Computed values

With BEEF-vdW on rev-vdW-DF2 geometries, we obtain for an ordered monolayer of the alkyne C6H10 (R-C≡CH → RCC* + ½ H2, R = butyl) on bare W(110) surface (remark: not checked against measurements; a small difference, which magnifies errors) a ΔE per added molecule (3.54 → 4.04 molecules/nm², ΔE < 0 favorable) of -2.5 eV and a ΔE per added molecule (4.04 → 4.72 molecules/nm², ΔE < 0 favorable) of -3.2 eV. Calculations on an inhibitor layer of HCOOH (bound by HCOOH → CHO2* + ½ H2) on bare Mo(110) (1.54 nm² cell) with rev-vdW-DF2//r²SCAN+rVV10 (remark: r2SCAN+rVV10 missed its lab check on layers' densities and losses; its electronic state is in doubt; the full layer is bonded otherwise than a lone molecule) yield a coverage-dependent reaction energy per added molecule (7.2 to 7.8 molecules per nm²) of 0.35 eV. Calculations on an inhibitor layer of 1,3-dimethylimidazol-2-ylidene (bound by IMe + H* → C5H9N2*) on amorphous HfO2 surface with an OH density of 6.7 nm⁻² (in-plane cell area 1.19 nm²) with rev-vdW-DF2//r²SCAN+rVV10 (remark: r2SCAN+rVV10 missed its lab check on layers' densities and losses; one more molecule would fit; one patch of a glass that a learned potential made) yield a coverage-dependent reaction energy per added molecule (0 to 0.8 molecules per nm²) of -1.80 eV and a coverage-dependent reaction energy per added molecule (0.8 to 1.7 molecules per nm²) of -1.05 eV. With optB88-vdW on rev-vdW-DF2 geometries, we obtain for an ordered monolayer of the thiol C10H5F17S (R-SH → RS* + ½ H2, R = 1H,1H,2H,2H-perfluorodecyl) on bare TiN(100) surface (remark: not checked against measurements; a small difference, which magnifies errors) a ΔE per added molecule (2.80 → 3.20 molecules/nm², ΔE < 0 favorable) of -2.8 eV and a ΔE per added molecule (3.20 → 3.74 molecules/nm², ΔE < 0 favorable) of -1.5 eV. Calculations on an inhibitor layer of tris(dimethylamino)(methyl)silane (bound by SiMe(NMe2)3 + H* → SiC5H15N2* + C2H7N) on methylated amorphous SiO2 (a model of SiOCH), with 2.8 Si-CH3 and 1.4 OH per nm² (1.45 nm² cell) with HSE06-D3(BJ)//r²SCAN+rVV10 (remark: r2SCAN+rVV10 missed its lab check on layers' densities and losses; another form might fill its gaps; one patch of a glass that a learned potential made; the slab may have a lower form) yield a coverage-dependent reaction energy per added molecule (0 to 0.7 molecules per nm²) of -1.29 eV and a coverage-dependent reaction energy per added molecule (0.7 to 1.4 molecules per nm²) of 0.17 eV. With r²SCAN+rVV10, we obtain for an inhibitor layer of imidazole (bound by imidazole → C3H3N2* + H*, opening a bond of the surface) on amorphous Si3N4 film surface with NH2 and NH site densities of 4.3 and 4.3 nm⁻², respectively (in-plane cell area 1.16 nm²) (remark: this method missed its lab check on layers' densities and losses; one more molecule would fit; one patch of a glass that a learned potential made; sensitive to the site; the slab has a lower form; this layer may not form) a coverage-dependent reaction energy per added molecule (0.9 to 1.7 molecules per nm²) of -1.25 eV and a coverage-dependent reaction energy per added molecule (1.7 to 2.6 molecules per nm²) of -0.26 eV. With rev-vdW-DF2, we obtain for an ordered monolayer of the phosphonic acid C2H7O3P (R-PO(OH)2 → RPO3H* + H*, R = ethyl, H* on a surface anion) on pristine (101) face of TiO2 in the anatase structure (remark: not checked against measurements; a small difference, which magnifies errors) a ΔE per added molecule (2.58 → 3.45 molecules/nm², ΔE < 0 favorable) of -2.2 eV. With BEEF-vdW on rev-vdW-DF2 geometries, we obtain for an ordered monolayer of the alcohol C18H38O (R-OH → RO* + ½ H2, R = octadecyl) on bare Ru(0001) surface (remark: not checked against measurements; a small difference, which magnifies errors) a ΔE per added molecule (3.97 → 4.54 molecules/nm², ΔE < 0 favorable) of 0.0 eV and a ΔE per added molecule (4.54 → 5.29 molecules/nm², ΔE < 0 favorable) of -3.5 eV. With optB88-vdW on rev-vdW-DF2 geometries, we obtain for an ordered monolayer of the amine C4H11N (R-NH2 → RNH2*, R = butyl) on bare α-Al2O3(0001) (remark: not checked against measurements; a small difference, which magnifies errors) a ΔE per added molecule (2.56 → 3.41 molecules/nm², ΔE < 0 favorable) of -1.7 eV and a ΔE per added molecule (3.41 → 5.11 molecules/nm², ΔE < 0 favorable) of -1.4 eV. Calculations on an ordered monolayer of the alkene C8H7F9 (Si-H* + R-CH=CH2 → Si-CH2CH2R*, R = 1H,1H,2H,2H-perfluorohexyl) on (2×1) phase of H on Si(100) with all dimers doubly occupied (one H per dimer atom) with r²SCAN+rVV10 on rev-vdW-DF2 geometries (remark: not checked against measurements; a small difference, which magnifies errors) yield a ΔE per added molecule (2.26 → 3.38 molecules/nm², ΔE < 0 favorable) of -2.1 eV. With optB88-vdW//r²SCAN+rVV10, we obtain for an inhibitor layer of hexafluoroacetylacetone (enol) (bound by Hhfac → C5HO2F6* + ½ H2) on clean Cu(111) surface (in-plane cell area 1.48 nm²) (remark: r2SCAN+rVV10 missed its lab check on layers' densities and losses) a coverage-dependent reaction energy per added molecule (0 to 0.7 molecules per nm²) of -0.47 eV, a coverage-dependent reaction energy per added molecule (0.7 to 1.3 molecules per nm²) of -0.84 eV, a coverage-dependent reaction energy per added molecule (1.3 to 2 molecules per nm²) of -1.08 eV, a coverage-dependent reaction energy per added molecule (2 to 2.7 molecules per nm²) of -0.70 eV and a coverage-dependent reaction energy per added molecule (2.7 to 3.4 molecules per nm²) of 0.82 eV. Calculations on an ordered monolayer of the phosphonic acid C18H39O3P (R-PO(OH)2 → RPO3H* + ½ H2, R = octadecyl) on bare Au(111) with optB88-vdW on rev-vdW-DF2 geometries (remark: not checked against measurements; without the herringbone reconstruction; a small difference, which magnifies errors) yield a ΔE per added molecule (3.43 → 3.92 molecules/nm², ΔE < 0 favorable) of -2.7 eV and a ΔE per added molecule (3.92 → 4.58 molecules/nm², ΔE < 0 favorable) of -3.1 eV.